When mercuric phosphide (Hg3P2) (P42/nmc) is calculated with MACE-MPA-0 (machine-learned potential), the formation energy is 0.23 eV/atom. We ran DFT (PBEsol) on NiB2O4 (C2/c) (spins parallel) (remark: doubtful) and found that its computed band gap is 0.99 eV.